## IrPt [P4/nmm]
DFT (r2SCAN) results
density: 21.84 g/cm³
energy above competing phases: 9 meV/atom
cohesive energy: 6.36 eV/atom
states at Fermi level: 1.27 per eV per atom

## La3IrIn4 [I4/mcm]
DFT (r2SCAN) results
density: 7.92 g/cm³
energy above competing phases: 167 meV/atom
cohesive energy: 4.13 eV/atom
states at Fermi level: 0.87 per eV per atom